formula & symmetry & system & theory & N↑ − N↓ summed over all Hf atoms [electrons] & N↑ − N↓ summed over all Ir atoms [electrons] & N↑ − N↓ summed over all O atoms [electrons] \\
\hline
monoclinic HfO$_{2}$ & P2$_{1}$/c & Ir substitutional on Hf, defect charge 0, electron spin 1/2, point symmetry ~C1 & PBEsol on HSE06 geometries & 0.03 & 0.66 & 0.32 \\